Calculated properties

Formula	Space group	Case	Theory	Remark	Result
interstitial O in amorphous InGaZnO4 (cooled at 3 K/ps)	-	at a site where it rests at charge 0 as a peroxide ion, with O bonded to Ga at 2.01 Å, In at 2.19 Å, In at 2.30 Å, and O bonded to Zn at 1.96 Å, In at 2.42 Å, Fermi level at the conduction band minimum, against ½O2	DD-PBE0	a learned potential made the glass; not checked against measurements, and a related check on crystals missed; a single hole may be bound too weakly; one site in one model	defect formation energy, q = -1 0.05 eV
Cu	Fm-3m	free-standing 1.14 nm thick (110) film, 9 atomic layers, with 5.5 O atoms/nm² adsorbed in an ordered layer on the top face, 300 K, current along [001]	r²SCAN	not checked against measurements	ballistic conductance divided by width (G$_b$/W) 9.12 G₀/nm; Sharvin conductance per unit cross section G$_{Sh}$/A 0.621 ×10¹⁵ S/m²; ballistic conductance per area normalized to the bulk value 0.561; conductivity relative to bulk at the same constant relaxation time 0.323; ballistic conductance normalised by that of the bare film for the same transport direction 0.645
a-InGaO (In:Ga = 1:2)	-	In atom (neighbours O at 2.08, 2.10, 2.14, 2.14 and 2.45 Å; nearest metal Ga at 2.99 Å; 2.11 Å from the defect) at an O vacancy (charge +2; the missing O was bonded to 2 In and 1 Ga; nearest metals In at 2.1 Å, Ga at 2.2 Å, In at 2.5 Å, In at 2.9 Å and In at 3.1 Å)	r2SCAN ΔSCF	not checked against measurements; a learned potential made the glass; includes a lasting rearrangement of the glass; without the cell's charged background, about 0.2 eV higher per unit of positive charge	ΔBE(In 3d) relative to the In mean in the defect-free film 0.58 eV
gaseous Cu(dmap)2	-	name: bis(1-dimethylamino-2-propoxo)copper	binary-encounter-Bethe (BEB) theory on G0W0 levels//ωB97X-D3(BJ)	not checked against measurements	σ$_{ion}$ (total, electron impact, 8 eV) 0.0320 Å²; σ$_{ion}$ (total, electron impact, 10 eV) 0.703 Å²; σ$_{ion}$ (total, electron impact, 12 eV) 2.02 Å²; σ$_{ion}$ (total, electron impact, 15 eV) 5.52 Å²; σ$_{ion}$ (total, electron impact, 20 eV) 13.5 Å²; σ$_{ion}$ (total, electron impact, 30 eV) 25.9 Å²
Pd_5/SiO$_2$(101) (α-cristobalite, 2.4 OSiMe3 nm⁻², 2.4 OH nm⁻²)	-	lowest-energy non-flat-lying structure	r2SCAN+rVV10	an atom lies within the surface	shortest Pd-Pd distance in the cluster 2.55 Å; distance to the nearest surface H atom 2.02 Å; cluster net charge from Bader analysis 0.08 e; μ$_{spin}$(cluster), Hirshfeld 1.9 Bohr magnetons; metal–support adhesion energy of the whole cluster, with the free cluster held in its adsorbed shape (positive if bound) 2.64 eV
Al atom inserted into amorphous Y$_2$Si$_2$O$_7$	-	defect charge +3, ensemble average over cells	HSE06 on r2SCAN geometries	not checked against measurements; a learned potential made the glass; a lower path may be missing	E$_m$ for migration 10 Å away from the lowest-energy site 3.41 eV
pristine Pt(111)	-	ordered monolayer of the thiol C2H6S (R-SH → RS* + ½ H2, R = ethyl), 1-molecule cell, 5 molecules/nm²	optB88-vdW on rev-vdW-DF2 geometries	this kind of calculation missed its lab check; such changes were mostly too negative; noisy by about 0.05 eV	work-function modification Δϕ due to the coating -2.35 eV
wurtzite GaN	P63mc	Mo migration by the interstitial mechanism, path: the lowest for long-range travel within one plane, charge +3	HSE	a change of spin could lower the barrier; the supercell may bias an open shell's anisotropy; a doubtful electronic state; not checked against measurements	dE_m/dε for in-plane biaxial strain, (001) plane (ε > 0 in tension) -10 meV/%; minimum strain derivative of the migration barrier over orientations, uniaxial stress along [100] (tensile strain positive) -12 meV/%; largest (most positive) strain coefficient of the migration energy among orientations, under uniaxial tension along [100] 1 meV/%
amorphous In-Zn oxide (In:Zn = 1:1)	-	O atom (bonded to 1 In and 3 Zn; 3.69 Å from the defect) at interstitial H (charge -1; as a hydroxyl; nearest metals In at 2.6 Å, Zn at 2.6 Å, In at 2.6 Å, In at 2.9 Å and Zn at 2.9 Å)	LAK on r2SCAN geometries	such values missed their lab check; a learned potential made the glass; metals trap two of the electrons, and in HSE06 such forms are almost never as stable as charge +1; includes a lasting rearrangement of the glass	¹⁷O quadrupolar coupling constant C_Q 3.64 MHz
amorphous mixed oxide of indium, gallium and zinc in the atomic proportions 1:2:1	-	Ga atom (with a share of the trapped electrons; neighbours O at 1.88, 1.89 and 1.92 Å; nearest metal Zn at 2.35 Å; 3.81 Å from the defect) at interstitial H (charge -1; as a hydroxyl; nearest metals Ga at 2.2 Å, Zn at 2.4 Å, Zn at 2.5 Å, Ga at 2.5 Å and Zn at 2.6 Å)	HSE06 on r2SCAN geometries	such values missed their lab check; a learned potential made the glass; metals trap two of the electrons, and in HSE06 such forms are almost never as stable as charge +1; includes a lasting rearrangement of the glass	⁷¹Ga NMR quadrupolar coupling parameter C_Q -22.3 MHz; electric field gradient asymmetry parameter 0.46
Si-terminated C49-TiSi$_2$(021) with one Ti atom 4.2 Å below the surface replaced by Ni	-	axes a < c < b	rev-vdW-DF2	the real surface would probably be partly covered by its own adatoms	vertical offset of Ni above the highest atoms of the clean substrate -4.06 Å; Ni displacement from the ideal lattice site 0.57 Å; d$_{min}$(Ni–Si) 2.29 Å; Bader charge on Ni -0.40 e; largest atomic displacement in the host lattice 0.17 Å
α-Ga2O3 (R-3c) with Hf on 3.12% of the Ga sites (1.3×10²¹ cm⁻³)	-	periodic array of neutral dopants, at the undoped r2SCAN lattice, no spin-orbit coupling	r²SCAN	not checked against measurements	Fermi level position above the CBM (pristine host, same electron density, compensating jellium) 1.284 eV
tetragonal TiTaN$_2$	I4$_1$/amd	vacancy-mediated migration of Ge, ordered compound, not a random alloy, X_N–V_N pair (X = migrating atom)	PBEsol on r2SCAN geometries	the same calculation in r2SCAN missed its lab check; diffusion in real samples may be far faster	E$_a$ for diffusion, equilibrium c$_v$, vs. N$_2$ 4.71 eV
near-interface Si vacancy, SiO$_2$ on the polar faces of 4H SiC, model no. 3	-	distance 3.2 Å into the 4H-SiC layer from interface 1, 4H-SiC Si-face (0001) / SiO$_2$, site with 4 bonds to C	HSE	one site in one model; one charge is only metastable; this method missed its lab check	ε$_{vert}$(-3 → -4) − E$_{VBM}$ of 4H-SiC 3.69 eV; ionic relaxation energy in charge state -4 after a vertical transition from charge state -3 0.39 eV; ε$_{vert}$(-4 → -3) − E$_{VBM}$ of 4H-SiC 2.94 eV; ionic relaxation energy in charge state -3 after a vertical transition from charge state -4 0.36 eV; ΔQ = (Σ m$_i$ ΔR_i²)^½ between charge states -3 and -4 0.9 amu^½ Å
sapphire (Al$_2$O$_3$)	-	Tc$_{Al}$, charge -1, spin 1/2, about C3 symmetry, nucleus: Tc with 6 O at 2.07 to 2.10 Å, part of the defect and with the most spin	HSE	transition-metal guests' couplings missed their lab check; the orbital term is left out, and may be large	⁹⁹Tc principal hyperfine coupling constant of smallest magnitude -108 MHz; principal value of A(⁹⁹Tc) second largest in magnitude -447 MHz; largest-magnitude principal value of the ⁹⁹Tc hyperfine tensor -447 MHz; core-polarisation contribution to the ⁹⁹Tc Fermi contact term -69.4 MHz
hydroxylated wurtzite ZnO(10-10), with 3.0 terminal OH, 3.0 bridging OH and 3.0 H2O per nm²	-	N atom (in C8H24N4Ta; bonded to 2 C and Ta; one of 4 alike) of the adsorbed product of the step O-H* + Ta(NMe2)5 → O-Ta(NMe2)4* + HNMe2, coverage 0.75 per nm²	HSE06 ΔSCF on r2SCAN+rVV10 geometries	not checked against measurements; the product may have lower forms	shift of the N 1s binding energy relative to N bonded to 2 C and Ta in gaseous Ta(NMe2)5, mean over 5 alike atoms -0.63 eV
aqueous-phase conversion of [La(HO$_2$)$_2$(H$_2$O)$_5$]⁺ to [La(HO$_2$)$_2$(OH)(H$_2$O)$_3$] with release of H$_2$O and H⁺	-	ligand, in any protonation state: peroxide	r2SCAN-D4/SMD//B3LYP-D4 with 12 explicit outer waters	the same calculation in ωB97M-V/SMD missed its lab check; the method's mean absolute error on like measurements is 2.6 log units	negative base-10 logarithm of the acid dissociation constant at 25 °C 10.2
a-InZnO (In:Zn = 1:2)	-	In atom (bonded to 6 O; 3.54 Å from the defect) at an O vacancy with two H 4.3 Å away (charge 0; as two H on metals; the missing O was bonded to 4 In; the metals nearest to the vacant site are In at 2.2 Å, In at 2.7 Å, In at 2.7 Å, In at 2.9 Å and Zn at 3.0 Å)	HSE06 on r2SCAN geometries	such values missed their lab check, which had only other elements; a learned potential made the glass; includes a lasting rearrangement of the glass	¹¹⁵In nuclear quadrupole coupling constant (C_Q) -131 MHz
RuCl2(CO)3 on the (0001) surface of ruthenium precovered with 7.9 NH species per nm²	-	1.02 nm² surface supercell	rev-vdW-DF2	the layer rearranges into a higher form than its reference, and a lower one may exist	shortest Ru-Ru bond length at the adsorbate/surface interface 2.62 Å; shortest C-Ru distance (adsorbate C, surface Ru) 2.13 Å; shortest Cl-Ru distance (adsorbate Cl, surface Ru) 2.51 Å; longest intra-adsorbate Ru-C bond length 1.96 Å; longest intra-adsorbate C-O bond length 1.20 Å; longest intra-adsorbate Ru-Cl bond length 2.71 Å
tetragonal SrTiO3	I4/mcm	Al on Ti's site next to F on O's site, charge +1, spin 1/2, on the O site with 4 Sr and 2 Ti at a mean 2.49 Å, about C1 symmetry, nucleus: Sr with 11 O at 2.68 to 2.82 Å and 1 F at 2.94 Å, 2.72 Å from the atom with the most spin	DD-PBE0 on HSE06 geometries	some of the distortion may be the host's own; the isotropic part lacks core polarization	isotropic ⁸⁷Sr hyperfine coupling constant 4.87 MHz; axial hyperfine constant b(⁸⁷Sr) (with A∥ = a + 2b) 0.32 MHz
galena (PbS)	Fm-3m	As on Pb's site	DD-RSH-CAM	-	r$_{min}$(As–S), charge state q = +1 2.29 Å; As dopant offset from the lattice site at q = +1 0.47 Å
(Mg, Hf)-codoped AlN in the rocksalt structure (25% and 25% of cation sites, respectively)	-	σ = 0, single SQS configuration, Al$_{24}$Mg$_{12}$Hf$_{12}$N$_{48}$	LDA	the same calculation in r2SCAN+rVV10 missed its lab check	E − E$_{wz}$ -114.0 meV per formula unit
cubic Mo$_3$Si	Pm$\bar{3}$n	vacancy-mediated migration of Fe, substitutional on the Mo site, paired with V_Mo	optB86b-vdW on r2SCAN geometries	-	Fe magnetic moment at the saddle point 1.00 Bohr magnetons
neutral hydrolysis in water of the Si–C linkage in SiF$_3$–CH$_2$Cl (cluster model of a low-k film as made or after plasma exposure)	-	3 additional explicit water molecules, pure water, associative mechanism	r2SCAN-D4/SMD//B3LYP-D4	this method missed its lab check; in ωB97M-V/SMD it lies below a neighboring minimum, so is no barrier from that side	relative Gibbs energy of TS2 (hydrogen transfer, 25 °C, separated reactants as zero) 3.4 kJ mol⁻¹